Computed values

reaction 2/11 Co(s) + Zn(C2H5)2(g) → 1/11 Co2Zn11(s) + 3/2 C(s) + 5/2 CH4(g) by rev-vdW-DF2 (remark: this method missed its lab check, putting depositions too far uphill) → ΔE_elec of reaction -2.37 eV, free energy change of the reaction at 200 °C, 1 bar of each gas -3.13 eV, free energy change of the reaction at 300 °C, 1 bar of each gas -3.27 eV, free energy change of the reaction at 400 °C, 1 bar of each gas -3.40 eV
the reaction Mo(PhMe)2(g) + 3 H2(g) → Mo(s) + PhMe(g) + 7/2 C2H4(g) by optB88-vdW//rev-vdW-DF2 (remark: this method missed its lab check, putting depositions too far uphill) → ΔE_elec of reaction -0.15 eV, free energy change of the reaction at 200 °C, 1 bar of each gas -0.90 eV, free energy change of the reaction at 300 °C, 1 bar of each gas -1.13 eV, free energy change of the reaction at 400 °C, 1 bar of each gas -1.35 eV
the reaction Co(Me-amd)2(g) + 6 SiH2Cl2(g) → CoSi2(s) + 4 SiHCl3(g) + 2 C2H2(g) + 4 HCN(g) + 9 H2(g), Me-amd: N,N'-dimethylacetamidinate by r2SCAN+rVV10//rev-vdW-DF2 (remark: this method missed its lab check, putting depositions too far uphill) → ΔE_elec of reaction 10.53 eV, free energy change of the reaction at 200 °C, 1 bar of each gas 1.58 eV, free energy change of the reaction at 300 °C, 1 bar of each gas 0.07 eV, free energy change of the reaction at 400 °C, 1 bar of each gas -1.46 eV
reaction IrCp(CO)2(g) + 9/5 N2H4(g) → Ir(s) + 18/5 HCN(g) + 2 CO(g) + 3/2 H2(g) + 7/5 CH4(g) by rev-vdW-DF2 (remark: this method missed its lab check, putting depositions too far uphill) → ΔE_elec of reaction 3.31 eV, free energy change of the reaction at 200 °C, 1 bar of each gas -1.48 eV, free energy change of the reaction at 300 °C, 1 bar of each gas -2.31 eV, free energy change of the reaction at 400 °C, 1 bar of each gas -3.15 eV